First-principles data

According to PBEsol, a vanadium-for-titanium substitution (site 1 of 2) in orthorhombic ordered Hf0.25Ti0.75O2 (C222, No. 21) (1 in every 9 substituted) has a substitutional energy of 2.65 eV.

According to PBEsol, a phosphorus-for-selenium substitution (P_Se) (next to 4 Hg) in trigonal Hg3Zn3S4Se2 (P3m1, No. 156) (1 in every 6 substituted) has a substitutional energy of 0.90 eV.

At the r2SCAN level, a cadmium-for-indium substitution (Cd_In) (site 3 of 3) in trigonal intermetallic PtHgIn (P3m1, No. 156) (1 in every 12 substituted) (remark: doubtful: it includes the strain energy of another functional's geometry) shows a substitutional energy of 0.43 eV.

At the PET-OMat-S+D3(BJ) (machine-learned potential) level, a zinc-for-aluminum substitution (Zn_Al) (site 3 of 3) in monoclinic ordered Ga0.5Al1.5BN3 (Cm, No. 8) (1 in every 9 substituted) shows a substitutional energy of 3.78 eV.

According to PET-MAD-S 1.6 (machine-learned potential), Sr substituting for Ba in BaTiO3 (Amm2) (1 in 8) has a substitutional energy of -0.10 eV.

At the PET-OMAD-S (machine-learned potential) level, a selenium-for-antimony substitution (Se_Sb) (next to 1 Cd and 3 Sn) in rhombohedral CdSnSb2 (cadmium tin antimonide) (R3m, No. 160) (1 in every 14 substituted) shows a substitutional energy of -0.20 eV.

At the PBEsol level, a nickel-for-cobalt substitution (Ni_Co) in cubic ordered Ta0.5Nb0.5Co2 (F-43m, No. 216) (1 in every 16 substituted) shows a substitutional energy of -0.04 eV.

At the PET-OMat-S (machine-learned potential) level, a gallium-for-germanium substitution (Ga_Ge) in hexagonal ordered Ge1.5Si1.5N4 (P-6, No. 174) (1 in every 6 substituted) shows a substitutional energy of 0.54 eV.

According to PET-OMAD-S (machine-learned potential), a cadmium-for-indium substitution (Cd_In) in monoclinic TlInP2 (thallium indium phosphide) (Cm, No. 8) (-2% equibiaxial strain in (11-20) ∥ cubic {110}, replacing 1 in every 9) has a substitutional energy of 0.69 eV.

According to LDA, a phosphorus-for-selenium substitution (P_Se) (site 2 of 2) in monoclinic ordered Cd0.2Zn0.8S0.6Se0.4 (Cm, No. 8) (1 in every 6 substituted) (remark: doubtful) has a substitutional energy of 1.75 eV.

According to r2SCAN+D3(BJ)-ATM, Cd substituting for Al in AgAlS2 (P3m1) (1 in 9) has a substitutional energy of 2.78 eV.

At the PBEsol level, a selenium-for-phosphorus substitution (Se_P) (site 5 of 6) in monoclinic In4Ga3P6As (Cm, No. 8) (1 in every 12 substituted) (remark: doubtful) shows a substitutional energy of 0.27 eV.

At the r2SCAN level, a selenium-for-tellurium substitution (Se_Te) in zinc-blende cadmium telluride (1 in every 16 substituted) (remark: doubtful: it includes the strain energy of another functional's geometry) shows a substitutional energy of -0.30 eV.

At the MACE-MPA-0 (machine-learned potential) level, Mg substituting for Sc (site 3 of 3) in InSc3N4 (Pmm2) (under +2% of biaxial strain in the (001) plane ({10-10} on the underlying hexagonal axes), 1 in 12) shows a substitutional energy of 2.55 eV.

At the PBE level, an arsenic-for-phosphorus substitution (As_P) (site 4 of 4) in trigonal Ga3P2Sb (P3m1, No. 156) (1 in every 12 substituted) shows a substitutional energy of 0.05 eV.

According to PBE+D3(BJ), a phosphorus-for-selenium substitution (P_Se) (site 1 of 2) in trigonal Bi3Te2Se (P3m1, No. 156) (1 in every 6 substituted) (remark: doubtful) has a substitutional energy of 1.18 eV.

According to MS2, a strontium-for-barium substitution (Sr_Ba) (site 2 of 2) in trigonal Ba3Zr2HfO9 (barium zirconium hafnium oxide) (P-3m1, No. 164) (1 in every 6 substituted) (remark: doubtful: it includes the strain energy of another functional's geometry) has a substitutional energy of 0.30 eV.

According to MACE-MPA-0 (machine-learned potential), a carbon-for-nitrogen substitution (C_N) (site 1 of 4) in trigonal ordered Ga0.75Al0.25N (P3m1, No. 156) (1 in every 16 substituted) has a substitutional energy of 2.92 eV.

At the PBEsol level, a lead-for-boron substitution (Pb_B) (site 3 of 5) in trigonal GaB5P3As3 (P3m1, No. 156) (1 in every 15 substituted) shows a substitutional energy of 3.25 eV.

At the PET-OMat-S (machine-learned potential) level, a platinum-for-iridium substitution (Pt_Ir) (site 1 of 2) in monoclinic ordered Hf0.5Ti0.5IrSi2 (Pm, No. 6) (1 in every 8 substituted) shows a substitutional energy of -0.16 eV.

According to PBE+D3(BJ), a lead-for-cadmium substitution (Pb_Cd) in trigonal intermetallic AuCdSn2 (P-3m1, No. 164) (1 in every 9 substituted) (remark: doubtful: it includes the strain energy of another functional's geometry) has a substitutional energy of 0.37 eV.

According to PBE, an aluminum-for-carbon substitution (Al_C) in natrite (sodium carbonate) (1 in every 8 substituted) has a substitutional energy of 1.03 eV.

According to rVV10, a chromium-for-molybdenum substitution (Cr_Mo) in hexagonal ordered W0.5Mo0.5STe (P-6m2, No. 187) ((0001) biaxial strain ε∥ = -1.6% (ordered-cell indexing), 1 of 4 sublattice sites) has a substitutional energy of 0.91 eV.

According to PBEsol, a cesium-for-potassium substitution (Cs_K) in trigonal K2NaCl3 (potassium sodium chloride) (P-3m1, No. 164) (1 in every 8 substituted) has a substitutional energy of 0.23 eV.